With rVV10, we obtain for MgRhNiIn in F4̄3m (remark: without LO-TO splitting) an ω_max(Γ) of 265 cm⁻¹.
Calculations on Ba₂Zn₂Sb₂O in P6₃/mmc with AM05 yield an electron band mass of 0.23 m₀.